Calculated properties

Compound & Space group & Case & Theory & Result \\
\hline
CaLaMn$_4$As$_4$ & P4/mmm, tetragonal & - & GGA-PBEsol & density of electronic states g(E) within roughly 0.2 eV on either side of the Fermi level 0.545 states/eV per atom; electron spin polarization in an energy window around E$_F$ -23.32 %; Voigt–Reuss–Hill shear modulus 42.24 GPa; E$_{VRH}$ 110.6 GPa; C11 158.0 GPa; C12 96.74 GPa \\
C$_2$N$_2$Te$_3$ & Pnma, orthorhombic & under 1 GPa pressure & rVV10 & hole conductivity effective mass (directional harmonic mean) 0.639 mₑ \\